Calculated properties

r²SCAN+SOC predicts that the (001) surface of Ag2Al [C2/c] (11.5 Å film) has a work function of 4.66 eV. rMS-RPBEl predicts that Pt incorporated on the Ag sublattice in Cu₆Ag [R3̄] (substitution level 1/4) (remark: doubtful: it includes the strain energy of another functional's geometry) has a substitution energy of -0.87 eV.